{"formula": "triclinic Al16Ba8O31", "sg": "P1", "xc": "TASK", "calculated min. direct gap minus E_g (TASK mGGA) [eV]": 0.07}
{"formula": "rhombohedral O2Si7Y2", "sg": "R-3m", "xc": "DFT-r2SCAN", "modulus of rigidity (G) [GPa]": 69, "modulus of elasticity in tension [GPa]": 170}
{"formula": "CaCo2", "sg": "Fd-3m", "xc": "DFT-r2SCAN", "net magnetic moment μ [μB/atom]": 0.94}
{"formula": "Sr3La4O9", "sg": "Cc", "case": "(11-1) surface", "xc": "DFT-r2SCAN", "surface formation energy [J m⁻²]": 0.95}
{"formula": "orthorhombic ordered Mg0.75Cd0.25Sb2", "sg": "C222", "case": "temperature: 900, bands: hse06, carriers: electrons, doping: 19", "xc": "AMSET without the carriers' screening of phonons (r²SCAN's bands fitted to HSE06's, with spin-orbit coupling)", "relative contribution of polar optical phonons to electron scattering in the pure crystal at 900 K [%]": 81, "Fröhlich scattering rate for electrons in the pristine material at 900 K [per ps]": 72.9, "n-type electrical conductivity from AMSET at a carrier density of 10¹⁹ cm⁻³ and T = 900 K [S/cm]": 89, "Seebeck coefficient calculated with AMSET at 900 K and an electron concentration of 10¹⁹ cm⁻³ [μV K⁻¹]": -408}
{"formula": "monoclinic F10Mn2V3", "sg": "C2/m", "xc": "r²SCAN+U", "calculated E_g (direct) [eV]": 1.98}
{"formula": "rhombohedral barium nickelate", "sg": "R-3m", "xc": "DFT-HSE06", "net magnetic moment μ [μB/atom]": 0.00}
{"formula": "orthorhombic BiCdCs2NaTe", "sg": "Pmc21", "xc": "r²SCAN+rVV10", "density [g/cm^3]": 5.44, "E_hull (compound itself excluded from the hull) [meV atom⁻¹]": 174, "cohesive energy (E_coh) [eV/atom]": 2.18}
{"formula": "rhombohedral AsSc3Se2", "sg": "R-3m", "xc": "DFT-r2SCAN", "E_f [eV/atom]": -1.78}
{"formula": "ScTe2", "sg": "Immm", "xc": "DFT-r2SCAN", "density [g/cm^3]": 6.03, "E_hull (compound itself excluded from the hull) [meV atom⁻¹]": 83, "cohesive energy (E_coh) [eV/atom]": 3.97, "density of states at the Fermi energy [per eV per atom]": 0.27}
{"formula": "tetragonal Al2Au3CuGa2Te8", "sg": "P-4", "xc": "DFT-HSE06", "average volume per atom [Å³/atom]": 29.4}
{"formula": "tetragonal PaPtSe", "sg": "P4/nmm", "xc": "r²SCAN+rVV10", "remark": "the magnetic order is undecided", "maximum local magnetic moment [μB]": 0.54, "μ_0M [T]": 0.14, "absolute spin polarisation at the Fermi level [%]": 47, "energy by which FM order is favored over the best competing order [meV per magnetic atom]": 2}